## VHf$_2$Se$_6$ (No. 162)
hybrid DFT (HSE06) results
computed band gap: 0.00 eV